DFT results

| Compound | Space group | Case | Method | Remark | Result |
|---|---|---|---|---|---|
| gas-phase reaction Nb(OtBu)5 → Nb(OH)(OtBu)4 + Me2C=CH2 | - | - | ωB97M-V//PBE0-D3(BJ) | not checked against measurements | reaction enthalpy at 298 K 62.9 kJ/mol; Gibbs energy of reaction at 298 K and 1 bar 5 kJ/mol; Gibbs energy of reaction at 500 K and 1 bar -37 kJ/mol; Gibbs energy of reaction at 700 K and 1 bar -78 kJ/mol |
| 4H-SiC (P63mc) doped with aluminum to 3.0×10²¹ cm⁻³ (6.25% of the carbon sites) | - | periodic array of neutral dopants, site beside 4 Si (hexagonal), at the undoped r2SCAN lattice, site symmetry 3m, no spin-orbit coupling | r2SCAN meta-GGA | not checked against measurements; another form is close in energy, and other methods may prefer it | band velocity relative to the undoped band's (corrected for the array's band folding, valence band, at the level that one hole per dopant would reach) 0.76; spectral weight kept by the unfolded band (valence band, at the level that one hole per dopant would reach) 64 %; share of the band on Al (valence band, at the level that one hole per dopant would reach) 0.2 %; share of the band on the replaced atom before doping (valence band, at the level that one hole per dopant would reach) 4.6 % |
| amorphous ternary oxide containing indium and gallium in a mole ratio of 1 to 1 | - | O atom (bonded to 2 In and 1 Ga; 2.60 Å from the defect) at an O vacancy holding two H (charge 0; as two H on metals; the missing O was bonded to 1 In and 2 Ga; nearest metals Ga at 1.9 Å, Ga at 2.0 Å, In at 2.2 Å, In at 3.5 Å and Ga at 3.7 Å) | HSE06 on r2SCAN geometries | such values missed their lab check; a learned potential made the glass | quadrupole coupling C_Q of ¹⁷O 5.35 MHz |
| tantalum carbide | No. 225 | random distribution of F on the C sublattice, 2.9 per 100 lattice sites, or 6% of the C sites | DFT (PBEsol) | - | typical distance from F to the nearest F 4.60 Å; typical distance from F to the nearest C 3.02 Å; typical distance from F to the nearest Ta 2.29 Å; typical distance from C to the nearest C 3.12 Å; typical distance from C to the nearest Ta 2.20 Å; typical distance from Ta to the nearest Ta 3.02 Å |
| gaseous SiMe2(SiMe3) | - | name: dimethyl(trimethylsilyl)silicon | ωB97M-V//ωB97X-D3(BJ) | not checked against measurements | vertical ionization energy 6.75 eV; adiabatic ionization energy 5.94 eV; vertical electron affinity 0.53 eV; adiabatic electron affinity 1.19 eV; anion vertical detachment energy 1.72 eV |
| a-SiO2 (4.1 OH/nm²) | - | reaction O-H* + Ru(EtCp)2 → O-Ru(EtCp)* + EtCpH (Ru(EtCp)2 = bis(ethylcyclopentadienyl)ruthenium) at a full inhibitor layer of (dimethylamino)trimethylsilane (bound by SiMe3(NMe2) + H* → SiC3H9* + C2H7N; 2.8 per nm²), 1.45 nm² cell, gas at 10 Pa | transition-state theory on ωB97M-V//r2SCAN+rVV10 | not checked against measurements; a higher saddle may lie on the way; an unconfirmed saddle; one patch of a glass that a learned potential made; the slab has a lower form; with estimated vibrations | log10 of the net rate per site in s⁻¹, ignoring competing reactions (150 °C) -45.9; log10 of the net rate per site in s⁻¹, ignoring competing reactions (250 °C) -37.8; log10 of the net rate per site in s⁻¹, ignoring competing reactions (350 °C) -32.2 |
| adsorbate-free Cu(111) | - | surface Cu atom (bonded to 9 Cu, and to Cl of the adsorbate; level with the adsorbate-free surface's top heavy atom; one of 10 alike) beside reacted SnCl4 (split into Cl2Sn (on Cu) and 2 × Cl (on Cu)), coverage 1.14 per nm² | r2SCAN+rVV10 | other products may be lower | shortest bond length Cu-Cu 2.48 Å; longest bond length Cu-Cu 2.57 Å; bond length Cu-Cl (to the adsorbate) 2.36 Å |
| fcc Au Σ3 [1-10] ATGB with (11-1)/(-1-15) planes | - | - | PBEsol + Landauer transport | the same calculation in r2SCAN missed its lab check; a lower structure may exist | specific resistance 0.250 fΩ m²; mean electron reflection probability (incident from the (11-1) grain) 16.0 %; mean electron reflection probability (incident from the (-1-15) grain) 19.4 %; Landauer conductance per area 0.7069 ×10¹⁵ S/m² |
| clean tungsten (110) surface | - | Mo(CO)6 adsorbed on a full inhibitor layer of methanethiol (bound by MeSH → CH3S* + ½ H2; 8.1 per nm²), 1.48 nm² cell | rev-vdW-DF2//r2SCAN+rVV10 | not checked against measurements | molecular adsorption energy (negative if bound) -0.34 eV |
| GaMe3 adsorbed on bare θ-TaN(0001), ending in Ta | - | coverage 1.12 per nm², intact | vdW-DF2 | the surface is metastable, as it has a lower form; at best metastable, as a reacted form is lower in r2SCAN+rVV10 | shortest bond from adsorbate Ga to surface Ta 2.82 Å |
| pair of neutral Ar and Zr atoms in vacuum | - | lowest electronic state found, relative to the separate atoms | scalar-relativistic CCSD(T) | not checked against measurements | interaction energy (0.8 Å apart) 313.4 eV; interaction energy (0.9 Å apart) 204.0 eV; interaction energy (1 Å apart) 133.8 eV; interaction energy (1.1 Å apart) 90.78 eV; interaction energy (1.2 Å apart) 62.14 eV; interaction energy (1.3 Å apart) 42.66 eV |
| structural model 2 of the SiO2 film on Si3N4 | - | Si atom (bonded to 4 O at 1.60 to 1.64 Å; 5.1 Å into the amorphous SiO2 from the interface) in a stack | HSE06 hybrid DFT | one small model of the interface | intrinsic-atomic-orbital (IAO) charge of Si (ground state) 1.81 e |